When LaYSbSe [P2/m] is calculated with GGA-PBEsol, the average volume per atom is 28 Å^3/atom.